Simulation summary

Within r2SCAN, Pt9Ni2Co in P4/mmm, tetragonal is found to have a nearest neighbours (Ni–Pt) of 2.70 Å, a nearest neighbours (Pt–Pt) of 2.72 Å and a nearest neighbours (Co–Pt) of 2.73 Å.

Within r2SCAN+rVV10, SnCdRb2Cl6 in R-3, rhombohedral is found to have a nearest neighbours (Cd–Cl) of 2.61 Å, a nearest neighbours (Sn–Cl) of 2.78 Å and a nearest neighbours (Rb–Cl) of 3.29 Å.

Within r2SCAN+U, TcNpBaO6 in P312, trigonal is found to have a nearest neighbours (Tc–O) of 2.01 Å, a nearest neighbours (Np–O) of 2.08 Å and a nearest neighbours (Ba–O) of 2.69 Å.

Within r2SCAN+rVV10, UPa3Cs3S8 in R-3m, rhombohedral is found to have a nearest neighbours (Pa–S) of 2.77 Å, a nearest neighbours (U–S) of 2.80 Å and a nearest neighbours (Cs–S) of 3.48 Å.

Within r2SCAN+rVV10, LiTl3Pa2Se6 in C2/m is found to have a nearest neighbours (Pa–Se) of 2.71 Å, a nearest neighbours (Li–Se) of 2.89 Å and a nearest neighbours (Tl–Se) of 3.16 Å.

Within r2SCAN, TaHfSb in I4/mmm, tetragonal is found to have a nearest neighbours (Hf–Sb) of 2.90 Å and a nearest neighbours (Ta–Ta) of 2.91 Å.

Cs2CO3 in P21/c, monoclinic was studied in r2SCAN, where its nearest neighbours (C–O) equals 1.29 Å and its nearest neighbours (Cs–O) equals 3.02 Å.

Within r2SCAN+rVV10, Bi3Se4 in C2/m, monoclinic is found to have a nearest neighbours (Bi–Se) of 2.86 Å.